Task: estimate the GGA-PBEsol result for ordered Sn$_{0.1}$Ge$_{0.9}$ [Imm2, No. 44].
Answer: ΔH$_f$ 0.02 eV atom⁻¹

Task: estimate the GGA-PBEsol result for ordered Ge$_{0.125}$Si$_{0.875}$ [P3m1, No. 156].
Answer: ΔH$_f$ 0.02 eV atom⁻¹

Q: What does GGA-PBEsol give for AlYO$_3$ [Cm, No. 8]?
A: The ΔH$_f$ is -3.19 eV atom⁻¹.
Experiment gives AlYO3 (perovskite, Pnma) a formation enthalpy of -1813.4 kJ/mol, or -3.7589 eV/atom (298 K).

Q: What does GGA-PBE give for Ta2HfNbCo6Al2 [P3m1]?
A: The ΔH$_f$ is -0.36 eV atom⁻¹.

Task: estimate the GGA-PBEsol result for Ti$_2$Si$_3$C$_3$Sn$_2$ [R3m, No. 160] (remark: doubtful: it includes the strain energy of another functional's geometry).
Answer: ΔH$_f$ 0.33 eV atom⁻¹

Q: What does SCAN give for AlGaAuSb$_3$ [Imm2, No. 44] (remark: doubtful: it includes the strain energy of another functional's geometry)?
A: The ΔH$_f$ is -0.10 eV atom⁻¹.

Task: estimate the PET-MAD-S 1.6+D3(BJ) (machine-learned potential) result for CsBrF [I4/mmm, No. 139].
Answer: ΔH$_f$ -2.11 eV atom⁻¹

Task: estimate the GGA-PBEsol result for NbVK$_2$O$_6$ [Fm$\bar{3}$m, No. 225].
Answer: ΔH$_f$ -2.43 eV atom⁻¹